Simulation summary

TaNbSb<sub>2</sub> (P1) by PBEsol => cell parameter a 6.597 Å, unit-cell parameter b 7.375 Å, cell length c 8.275 Å